Calculated properties

ReWS₄ [P1̄] | rev-vdW-DF2 (remark: doubtful: it includes the strain energy of another functional's geometry) | enthalpy of formation -0.7 eV per atom
Y2NiIn [P4/mmm], (110) surface, 7.2 Å film | LDA | vacuum work function 3.6 eV
Nb₅HfC₃N₃ [P3m1], neutral C_N center (site 2 of 3), relative to the pure elements, supercell of 48 atoms | HSE06 (remark: doubtful: it includes the strain energy of another functional's geometry) | E_f 1.2 eV
Hf2NbAl [Cmcm], (010) surface, 9.9 Å film | PBEsol | vacuum work function 3.9 eV
Co₆Mn₂TiAs₆ [R3̄] | BEEF-vdW | D(E) averaged from about 0.4 eV below to about 0.4 eV above EF 0.827 states/eV per atom | spin polarization around the Fermi energy -6.07 % | highest spin moment of any atom 3.611 μB
NbNa₂F₆ [P4₂/mnm], vanadium atom occupying a Nb lattice site, 1 in every 4 substituted | r2SCAN | lattice parameter along the a axis 4.996 angstrom | c lattice constant 10.13 angstrom | ⟨d⟩ from the doped site to its 6 NNs 1.929 angstrom | volume change per atom -1.380 %
AlZn₃Ca [I4mm] | HSEsol | computed E_gap 0.0 eV
Zr3Au2Al [Fd-3m], Cu substituting for Au, 1 in 8 | r2SCAN | lattice parameter along the a axis 12.31 angstrom | ⟨d⟩ from the doped site to its 12 NNs 2.867 angstrom | volume change per atom -1.191 %
In4Ga2Te3Se3 [Cm] | r2SCAN+rVV10 | average volume per atom 31 Å3/atom
Cr₈W [I4/mmm], (110) surface plane, t_film = 12.1 Å | r2SCAN | vacuum work function 4.8 eV
Sn₃AlZr₅ [P6₃/mcm] | r2SCAN+rVV10 | D(E) averaged from about 0.4 eV below to about 0.4 eV above EF 0.618 states/eV per atom
alpha-molybdenum diboride [P6/mmm], Gd_Mo center, 1 in every 8 substituted | HSE06 | substitution energy E_sub -0.9 eV